First-principles data

[DFT-r2SCAN] monoclinic hafnium oxide, Y(Hf)–Cu(i) pair, charge state +2 (remark: such values missed their lab check): initial-state O 1s binding-energy shift from the perfect crystal (one atom 1.4 Å from the defect's centre, the lower in value of 2 sorts there) = 1.54 eV, initial-state O 1s binding-energy shift from the perfect crystal (one atom 1.4 Å from the defect's centre, the higher in value of 2 sorts there) = 1.63 eV, initial-state O 1s binding-energy shift from the perfect crystal (one atom 2.3 Å from the defect's centre) = 0.26 eV, initial-state O 1s binding-energy shift from the perfect crystal (one atom 2.6 Å from the defect's centre) = 0.07 eV, initial-state O 1s binding-energy shift from the perfect crystal (one atom 2.8 Å from the defect's centre) = 0.22 eV, initial-state O 1s binding-energy shift from the perfect crystal (one atom 3.0 Å from the defect's centre) = 0.47 eV
[DFT-r2SCAN] ordered Hf0.5Zr0.5O2 [Pc], Ta(Hf)–Vac(O) pair, polar orthorhombic phase, alternating Hf/Zr (001) layers, charge state -3, O site coordinated by 2 Zr (2.04–2.16 Å) and 1 Hf (2.13 Å) (remark: such values missed their lab check): initial-state O 1s binding-energy shift from the perfect crystal (one atom 4.9 Å from the defect's centre) = -0.57 eV, initial-state O 1s binding-energy shift from the perfect crystal (one atom 5.3 Å from the defect's centre) = -0.58 eV
[DFT-r2SCAN] corundum (alumina), C(O)–Zr(Al) pair, charge state +1 (remark: such values missed their lab check): initial-state O 1s binding-energy shift from the perfect crystal (one atom 4.6 Å from the defect's centre) = 0.56 eV, initial-state O 1s binding-energy shift from the perfect crystal (one atom 5.4 Å from the defect's centre) = 0.57 eV
[DFT-r2SCAN] cubic Y2O3 [Ia-3], Si on Y's site next to a vacancy of O, charge +1, on the Y site with 6 O at 2.25 to 2.33 Å (remark: such values missed their lab check): initial-state O 1s binding-energy shift from the perfect crystal (one atom 2.3 Å from the defect's centre) = 0.89 eV, initial-state O 1s binding-energy shift from the perfect crystal (one atom 2.5 Å from the defect's centre) = 0.88 eV, initial-state O 1s binding-energy shift from the perfect crystal (one atom 2.6 Å from the defect's centre) = 0.78 eV, initial-state O 1s binding-energy shift from the perfect crystal (mean over 2 atoms 2.8 Å from the defect's centre) = -0.24 eV, initial-state O 1s binding-energy shift from the perfect crystal (one atom 3.4 Å from the defect's centre, the lower in value of 2 sorts there) = 0.34 eV, initial-state O 1s binding-energy shift from the perfect crystal (one atom 3.4 Å from the defect's centre, the higher in value of 2 sorts there) = 0.44 eV
[DFT-r2SCAN] monoclinic ZrO2 [P21/c], N on O's site next to Ti on Zr's site, charge -1, on the O site with 4 Zr at 2.15 to 2.27 Å (remark: such values missed their lab check): initial-state O 1s binding-energy shift from the perfect crystal (one atom 2.2 Å from the defect's centre) = -0.08 eV, initial-state O 1s binding-energy shift from the perfect crystal (one atom 2.3 Å from the defect's centre, the lower in value of 2 sorts there) = -0.42 eV, initial-state O 1s binding-energy shift from the perfect crystal (one atom 2.3 Å from the defect's centre, the higher in value of 2 sorts there) = -0.25 eV, initial-state O 1s binding-energy shift from the perfect crystal (one atom 2.6 Å from the defect's centre) = -0.07 eV, initial-state O 1s binding-energy shift from the perfect crystal (one atom 2.7 Å from the defect's centre) = -0.28 eV, initial-state O 1s binding-energy shift from the perfect crystal (one atom 3.1 Å from the defect's centre) = -0.29 eV
[DFT-r2SCAN] monoclinic gallium oxide, Ca(Ga)–Zr(Ga) pair, charge state 0, at the Ga site coordinated by 6 O at 1.94–2.07 Å (remark: such values missed their lab check): initial-state O 1s binding-energy shift from the perfect crystal (one atom 1.4 Å from the defect's centre) = -0.14 eV, initial-state O 1s binding-energy shift from the perfect crystal (one atom 1.6 Å from the defect's centre) = -0.25 eV, initial-state O 1s binding-energy shift from the perfect crystal (one atom 2.6 Å from the defect's centre, the lower in value of 2 sorts there) = -0.83 eV, initial-state O 1s binding-energy shift from the perfect crystal (one atom 2.6 Å from the defect's centre, the higher in value of 2 sorts there) = 0.29 eV, initial-state O 1s binding-energy shift from the perfect crystal (one atom 2.7 Å from the defect's centre, the lower in value of 2 sorts there) = -0.53 eV, initial-state O 1s binding-energy shift from the perfect crystal (one atom 2.7 Å from the defect's centre, the higher in value of 2 sorts there) = -0.01 eV